DFT results

crystal, case, method, remark, result
free-standing (110) slab of nonpolar orthorhombic (Pbcn) HfO2 with 3 cation layers, "Miller indices referred to a 4.9 × 5.7 × 5.2 Å cell, clean surface", r2SCAN+rVV10, not checked against measurements, bond length averaged over cation layer 1 as counted from each of the two surfaces 2.052 angstrom; bond length averaged over cation layer 2 as counted from each of the two surfaces 2.077 angstrom
a free-standing (100) film of 6 cation layers cut from antipolar orthorhombic (Pbca) ZrO2, "indexed on a 10.1 × 5.3 × 5.1 Å cell, with 2 HCl taken up on each face per 27 Å² cell", r2SCAN+rVV10, not checked against measurements, bond length averaged over cation layer 1 as counted from each of the two surfaces 2.226 angstrom; bond length averaged over cation layer 2 as counted from each of the two surfaces 2.149 angstrom; bond length averaged over cation layer 3 as counted from each of the two surfaces 2.150 angstrom
free-standing (100) slab of antipolar orthorhombic (Pbca) Hf0.5Zr0.5O2 with 6 cation layers, "bare 2×1 slab, Hf and Zr on alternating cation planes, indices based on a 10.0 × 5.2 × 5.1 Å unit cell", r2SCAN+rVV10, not checked against measurements, bond length averaged over cation layer 1 as counted from each of the two surfaces 2.061 angstrom; bond length averaged over cation layer 2 as counted from each of the two surfaces 2.132 angstrom; bond length averaged over cation layer 3 as counted from each of the two surfaces 2.139 angstrom